DFT results

Calculations on a freestanding nanowire (growth direction [111], diameter 1.65 nm) of W (tungsten) in Im-3m, cubic (37-atom repeat unit) with r2SCAN meta-GGA yield a proportion of bulk bonds up to 3.3 Å long missing from the unrelaxed as-cut structure of 16 % and a fraction of undercoordinated atoms in the ideal bulk-cut structure of 49 %.
With r²SCAN on HSE06 geometries, we obtain for Si on the Hf site (Si_Hf) in HfSiO4 (hafnium silicate) in I41/amd, tetragonal (charge +1, spin 1/2, about C1 symmetry, nucleus: O with 2 Si at 1.69 to 1.79 Å and 1 Hf at 2.52 Å, 2.64 Å from the atom with the most spin) (remark: a lower, rearranged state exists) a ¹⁷O nuclear quadrupole coupling e²Qq/h of -6.18 MHz and a net unpaired spin inside the atomic Voronoi polyhedron of 0.027 electrons.
With ωB97X-D3(BJ), we obtain for the gas-phase oxidative addition RuCl2(CO)2 + NH3 → RuH(NH2)Cl2(CO)2 a ΔrS(298 K, 1 bar) of -151.1 J/(mol K) and a ΔZPE of reaction of 3.9 kJ/mol.
With PBEsol ΔSCF on r²SCAN geometries, we obtain for Si on In's site in zinc-blende InP in F-43m (charge +1, atom: P with 1 Si at 2.30 Å and 3 In at 2.62 to 2.63 Å, 2.3 Å from the defect) (remark: such values missed their lab check, which had only other elements; one k-point can split like atoms by about 0.3 eV) a change in phosphorus 2p binding energy from its perfect-crystal value of 0.62 eV.